Calculated properties

CsNa2Au3S3 [Pmma] | HSE06 | computed band-gap energy: 2.82 eV
LuAu₂Cd [#225] | r²SCAN | computed band-gap energy: 0.00 eV
chalcopyrite copper aluminum disulfide | an optimally tuned hybrid with spin-orbit coupling | computed band-gap energy: 3.54 eV [lab value: band gap = 3.5 eV (chalcopyrite, 298 K)]
Na₂Ca₆O₇ [#164] | HSE06 | computed band-gap energy: 1.88 eV
ZnFe₃O₂(PO₄)₂ [#14] | r2SCAN+U | computed band-gap energy: 1.43 eV
Ag3VS4 [P42/n] | HSE06 | computed band-gap energy: 1.26 eV
magnesium antimonide [#164] | r²SCAN | computed band-gap energy: 0.56 eV [lab value: band gap = 0.82 eV (0 K)]
Sc₂SnF₈ [#71] | HSE06 | computed band-gap energy: 5.27 eV
KHoBeF6 [P21/m] | r2SCAN+rVV10 (remark: 4f levels left out) | computed band-gap energy: 8.43 eV
TiNbAs [#62] | r²SCAN | computed band-gap energy: 0.00 eV
Zr₅BSb₃ [#193] | r²SCAN | computed band-gap energy: 0.00 eV
BaBeI₄ [#125] | DD-r2SCANH with spin-orbit coupling | computed band-gap energy: 4.96 eV